Simulation summary

formula	space group	case	functional	result
monoclinic CsRb2Ir3Se6	Cm	-	PBEsol	lowest optical phonon frequency at Γ (imaginary shown as negative) 65.02 1/cm
tetragonal Mg2CdZnO4	P-4m2	-1% uniaxial strain along [001]	HSE06	calculated band gap 2.94 eV
cubic Sr3CaSO3	Pm-3m	-	SG4	CBM effective mass 0.47 m_e
rhombohedral Na2PtI6	R-3	-	r2SCAN+D3(BJ)	a 7.562 Å; c-axis length 19.03 Å; density 5.300 g/cm^3; avg. NN distance rNN 2.803 Å; average I nearest-neighbor distance 2.701 Å